formula  system  functional  remark  NQCC C_Q for Ga-71 [MHz]
amorphous In-Ga oxide (In:Ga = 1:5)  Ga atom (bonded to 4 O; 3.78 Å from the defect) at an O vacancy (charge 0; the missing O was bonded to 1 In and 2 Ga; nearest metals Ga at 1.5 Å, In at 1.8 Å, Ga at 2.3 Å, Ga at 3.2 Å and Ga at 3.4 Å)  LAK on r²SCAN geometries  such values missed their lab check; a learned potential made the glass  -21.3
amorphous Ga-Zn oxide (Ga:Zn = 5:1)  Ga atom (bonded to 4 O; 3.25 Å from the defect) at an O vacancy holding one H (charge -1; as H on metal; the missing O was bonded to 3 Ga; nearest metals Ga at 1.6 Å, Ga at 1.7 Å, Ga at 2.2 Å, Ga at 3.2 Å and Ga at 3.3 Å)  HSE06 on r²SCAN geometries  such values missed their lab check; a learned potential made the glass; metals trap two of the electrons; the sign means little, as η is near 1  -19.5
a-GaZnO (Ga:Zn = 1:1)  Ga atom (bonded to 4 O; 3.80 Å from the defect) at interstitial H (charge -1; as a hydroxyl; nearest metals Zn at 2.4 Å, Zn at 2.5 Å, Ga at 2.6 Å, Ga at 2.7 Å and Zn at 2.7 Å)  LAK on r²SCAN geometries  such values missed their lab check; a learned potential made the glass; metals trap two of the electrons; includes a lasting rearrangement of the glass; the sign means little, as η is near 1  -17.4
amorphous In-Ga-Zn oxide (In:Ga:Zn = 1:4:1)  Ga atom (bonded to 4 O at 1.81 to 1.92 Å) (the higher in coupling of 2 such), defect-free, quenched sample 3  LAK on r²SCAN geometries  such values missed their lab check; a learned potential made the glass  25.8